Computed values

Calculations on an O atom (bonded to 3 Ga; 3.28 Å from the defect) at interstitial H (charge -1; as a hydroxyl; nearest metals Zn at 2.5 Å, Ga at 2.5 Å, Ga at 2.5 Å, Ga at 2.6 Å and Ga at 2.8 Å) in non-crystalline Ga-Zn oxide of metal composition Ga:Zn = 5:1 with DFT (r2SCAN) (remark: not checked against measurements; a learned potential made the glass; metals trap two of the electrons; includes a lasting rearrangement of the glass; without the cell's charged background, about 0.2 eV higher per unit of positive charge; with the core hole its sign may differ) yield an O 1s binding energy shift in the initial-state approximation, relative to the O mean in the pristine film of -0.08 eV and a ΔE_B(O 1s, initial state) with respect to the same site in the defect-free cell of 0.12 eV.